DFT results

| crystal | space group | method | remark | ω_max(Γ) [cm-1] |
|---|---|---|---|---|
| Ca6SO2Br6 | P-31m | rVV10 | without LO-TO splitting | 324 |
| EuPdRuGe2 | I-4m2 | MACE-MPA-0 (machine-learned potential) | without LO-TO splitting | 225 |